First-principles data

a single Ru adatom on Cu(111) under 1.5% of biaxial compression; r2SCAN+rVV10; adatom–Cu bond length (shortest) at the lowest-barrier diffusion transition state: 2.41 angstrom; transition-state height above the clean surface's topmost atom, for the lowest-barrier hop: 1.91 angstrom; Bader charge at the transition state of the lowest-barrier hop: 0.12 e; magnitude of the adatom's Hirshfeld spin moment at the transition state of the lowest-barrier hop: 2.61 μB